HfSiO4 (I41/amd), La on Hf's site next to Ti on Hf's site, charge +1, spin 1, about C1 symmetry, nucleus: O with 1 Si at 1.66 Å and 2 Hf at 2.20 to 2.29 Å, 8.21 Å from the atom with the most spin by PBEsol on HSE06 geometries → isotropic ¹⁷O hyperfine coupling a -16.8 MHz, axial ¹⁷O hyperfine coupling b (A∥ = a + 2b) -25.2 MHz, net spin on the atom (in its Voronoi cell) 0.316 electrons
the aqueous cleavage of the Ge-O bond of GeF3-OSi(OH)3 (a cluster model of a silicate of Ge) by HF2⁻, 3 further explicit waters, etchant at 1 mol/L, an alternative to the lowest path found, associative path by PBE0-D3(BJ)/SMD//B3LYP-D4 (remark: this method missed its lab check; rough, as a constrained structure stands in for a saddle) → Gibbs energy barrier at 25 °C (largest rise from the reactants or any minimum reached first) 37.0 kJ/mol
α-Al2O3 (R-3c, #167), substitutional gallium on the aluminum site complexed with substitutional magnesium on the aluminum site, charge +1, spin 1, about C1 symmetry, nucleus: O with 4 Al at 1.88 to 2.05 Å, 7.2 Å from the atom with the most spin by HSE06 → principal ¹⁷O hyperfine value (smallest in size) 3.89 MHz, principal ¹⁷O hyperfine value (middle in size) 3.91 MHz, principal ¹⁷O hyperfine value (largest in size) -42.4 MHz, core-polarization part of the isotropic ¹⁷O hyperfine coupling 12.9 MHz
low-density non-crystalline InGaZnO4 (mass density 4.75 g/cm³), Ga atom (bonded to 4 O; 2.35 Å from the defect) at two interstitial H from a split H2 (charge 0; as one H on metal and a hydroxyl; the metals nearest to either H are Zn at 1.9 Å, In at 1.9 Å, Ga at 2.4 Å, In at 2.5 Å and Zn at 3.2 Å) by r2SCAN (remark: such values missed their lab check; a learned potential made the glass) → quadrupole coupling C_Q of ⁷¹Ga -18.5 MHz, field-gradient asymmetry η 0.16
a single Pt adatom on Pt(111) with a quarter monolayer of I by r2SCAN+rVV10 (remark: not checked against measurements; the adatom is metastable, as it's lower once it enters or rearranges the surface; it may sink or react before it hops; the slab's magnetism may be an artefact; the added element's arrangement is assumed) → hopping diffusion barrier in the easiest direction 0.522 eV
the reaction SiFCH3* → CH3* + SiF* on Co/Si-terminated CoSi2(110) by rev-vdW-DF2 (remark: not checked against measurements) → reaction energy (each species adsorbed separately) -0.13 eV
reaction Zr(N(CH3)2)(Cp)* → Zr(Cp)* + N(CH3)2* on Al-terminated D023-ZrAl3(110) by harmonic transition-state theory on optB88-vdW//rev-vdW-DF2 (remark: the same calculation in rev-vdW-DF2 missed its lab check on barriers; the barrier may be too low, as DFT didn't follow the whole path) → log10 of the forward rate constant in s⁻¹ (200 °C) 2.8, log10 of the forward rate constant in s⁻¹ (300 °C) 4.6, log10 of the forward rate constant in s⁻¹ (400 °C) 5.9, log10 of the backward rate constant in s⁻¹ (300 °C, per site at unit coverages) 1.5
CoCp2 adsorbed on bare NiSi(010), in the setting Pnma, whose b is the shortest axis, molecular adsorption, coverage 0.89 nm⁻² by vdW-DF2 (remark: not checked against measurements; the slab relaxes otherwise than in r2SCAN+rVV10; partly dissociated, with a bond stretched by over 18%; the thin slab distorts; the surface is metastable, as it has a lower form; a bond of the surface opens) → adsorption energy (negative if bound) -1.30 eV
slab model of the tetragonal Hf0.5Zr0.5O2 (100) surface (P42/nmc, free-standing, 8 cation layers), orientation referred to a 3.6 Å × 3.6 Å × 5.2 Å cell, cation planes alternately Hf and Zr, 1 surface O replaced 1:1 with NH per 37 Å² on each face by LDA on r2SCAN+rVV10 geometries (remark: not checked against measurements; it may have no barrier to the lower form; only metastable) → surface energy (mean of both faces, relative to the crystal and free NH3 and H2O at 0 K) 2.13 J/m2, energy relative to the bulk monoclinic (P21/c) phase and free NH3 and H2O at 0 K 700.4 meV per cation
WC (P-6m2), Be migration by the vacancy mechanism, on C's site, paired with a vacancy of C, rich limits set by the pure elements or spontaneous vacancies, ignoring other compounds by r2SCAN (remark: this method missed its lab check; diffusion in real samples may be far faster) → activation energy of diffusion with equilibrium vacancies (W-rich) 5.07 eV, activation energy of diffusion with equilibrium vacancies (C-rich) 5.53 eV
the reaction Al(C2H5)2(Cp)* → Al(C2H5)(Cp)* + C2H5* on Al/Sc-terminated Al3Sc(111) by rev-vdW-DF2 (remark: this method missed its lab check; an adsorbate's ring lies on the surface, and has nearly left its metal) → activation barrier from the adsorbed reactant 0.44 eV
a-In–Ga–Zn–O with cation ratio In:Ga:Zn = 5:1:6, O atom (bonded to 2 In and 2 Zn; 2.90 Å from the defect) at interstitial H (charge +1; as a hydroxyl; nearest metals Zn at 2.2 Å, In at 2.5 Å, Zn at 2.5 Å, In at 2.5 Å and In at 2.6 Å) by r2SCAN (remark: not checked against measurements; a learned potential made the glass; without the cell's charged background, about 0.2 eV higher per unit of positive charge; with the core hole its sign may differ) → initial-state O 1s binding-energy shift (relative to its element's mean in the defect-free film) -0.08 eV, initial-state O 1s binding-energy shift (relative to the same atom without the defect) 0.20 eV
V_O in a-Ga-Zn-O (Ga:Zn = 5:1), Fermi energy at EC, chemical potential set by ½O2 by HSE06 (remark: a learned potential made the glass; not checked against measurements) → standard deviation over samples of the formation energy at the most stable site (charge +2) 0.21 eV
Si vacancy with 4 extra H atoms near the SiO2/strained-Si0.75Ge0.25(110) interface, strained to Si, 2.9 Å deep in Si0.75Ge0.25, measured from interface 1 by r2SCAN (remark: one site in one model; includes a wider rearrangement of the stack; its rebonding leaves an atom further out short of a bond; not checked against measurements) → binding energy (positive if bound) relative to 4 separate atoms of interstitial H 9.5 Å into the Si0.75Ge0.25 (Fermi level at the VBM of Si0.75Ge0.25) 6.61 eV, binding energy (positive if bound) relative to 4 separate atoms of interstitial H 9.5 Å into the Si0.75Ge0.25 (Fermi level at mid-gap of Si0.75Ge0.25) 7.71 eV
SF6 adsorbed on fluorinated rutile SnO2(110), with 4.7 terminal F and 4.7 bridging F per nm², coverage 0.78 per nm², intact by RPBE-D3//r2SCAN+rVV10 (remark: not checked against measurements; depends on the slab's thickness) → adsorption energy (negative if bound) -0.17 eV
NH2/NH-terminated β-Si3N4(10-10) (4.5 NH2/nm², 4.5 NH/nm²), etch step (*N)3SiF + HCl(g) → (*N)2SiClF + *NH (HCl breaking the Si-N back bond), A_cell = 1.32 nm² by RPBE//r2SCAN+rVV10 (remark: r2SCAN+rVV10 missed its lab check on barriers; a higher saddle may lie on the way; a proton is already shared or passed in the adsorbed state) → activation barrier (from the adsorbed state) 2.10 eV
amorphous In-Zn oxide (In:Zn = 5:1), O atom (bonded to 4 In; 3.48 Å from the defect) at interstitial H (charge +1; as a hydroxyl; nearest metals In at 2.6 Å, In at 2.7 Å, In at 2.7 Å, In at 2.8 Å and In at 2.8 Å) by r2SCAN (remark: not checked against measurements; a learned potential made the glass; without the cell's charged background, about 0.2 eV higher per unit of positive charge; with the core hole its sign may differ) → initial-state O 1s binding-energy shift (relative to its element's mean in the defect-free film) 0.14 eV, initial-state O 1s binding-energy shift (relative to the same atom without the defect) 0.15 eV
Cl loss from Nb(CH3)3Cl2* to give Nb(CH3)3Cl* and Cl* on the Si-terminated (10-12) facet of NbSi2 already carrying 5.2 I adatoms per nm², slab cell with a surface area of 1.53 nm² by optB88-vdW//rev-vdW-DF2 (remark: the same calculation in rev-vdW-DF2 missed its lab check on clean surfaces' barriers; the surface itself rearranges; the layer rearranges into a higher form than its reference, and a lower one may exist; it binds differently on the clean surface) → energy of the transition state less that on the clean surface, both relative to the gas 2.60 eV
gaseous C2F5CN, name: pentafluoropropionitrile by G0W0@ωB97X-D3(BJ)//ωB97X-D3(BJ) → binding energy of occupied level 1 (counted from the highest, with levels of like energy grouped) 14.1 eV, binding energy of occupied level 2 (counted from the highest, with levels of like energy grouped) 14.2 eV, binding energy of occupied level 3 (counted from the highest, with levels of like energy grouped) 14.5 eV, binding energy of occupied level 4 (counted from the highest, with levels of like energy grouped) 15.1 eV, binding energy of occupied level 5 (counted from the highest, with levels of like energy grouped) 16.5 eV, binding energy of occupied level 6 (counted from the highest, with levels of like energy grouped) 17.1 eV
clean anatase TiO2(101), F atom (bonded to Ti of the surface; F-surface Ti 1.75 Å) of reacted XeF2 (split into Xe (with no bond to the surface) and 2 × F (on Ti)), adsorbed at a surface density of 0.86 × 10¹⁴ per cm² by r2SCAN ΔSCF on r2SCAN+rVV10 geometries (remark: not checked against measurements; other products may be lower) → core-level F 1s binding-energy shift (relative to F bonded to Xe in gaseous XeF2) -1.63 eV, initial-state part of the F 1s shift (relative to F bonded to Xe in gaseous XeF2) -0.04 eV, final-state (screening) part of the F 1s shift (relative to F bonded to Xe in gaseous XeF2) -1.59 eV
the gas-phase ligand exchange VOCl3 + SiH2I2 → VOCl2I + SiH2ClI by CCSD(T)//ωB97X-D3(BJ) (remark: not checked against measurements) → reaction enthalpy at 298 K -15.1 kJ/mol
substitutional Co on an Si site at the coincidence interface between tetragonal WSi2(110) and Si-terminated cubic 3C-SiC(111), solute occupying the most compressed Si site, one per 0.71 nm², surface cells matched 4:9, rotated by 0.2°, SiC strained -1.7% and -2.5% by r2SCAN (remark: not checked against measurements; an idealized interface, with no sites tried inside the SiC; may not be fully relaxed) → segregation energy from a substitutional site in bulk WSi2 (negative if bound) 0.64 eV
amorphous In-Zn oxide (In:Zn = 1:2), In atom (bonded to 5 O; 3.19 Å from the defect) at interstitial H (charge -1; as a hydroxyl; nearest metals Zn at 2.5 Å, Zn at 2.7 Å, In at 2.8 Å, Zn at 2.8 Å and In at 3.1 Å) by LAK on r2SCAN geometries (remark: such values missed their lab check, which had only other elements; a learned potential made the glass; it may ionize in a larger cell; metals trap two of the electrons, and in HSE06 such forms are almost never as stable as charge +1; includes a lasting rearrangement of the glass) → quadrupole coupling C_Q of ¹¹⁵In 180 MHz
bare Rh(111) following bromine adsorption, 5.4 × 10¹⁴ cm⁻² Br added, 0.75 nm² slab cell by r2SCAN+rVV10 (remark: r2SCAN+rVV10's magnetism here may be an artefact) → mean Bader charge (added Br bonded to 3 Rh, in an fcc hollow) -0.30 e, mean Br-Rh bond length (added Br bonded to 3 Rh, in an fcc hollow) 2.566 Å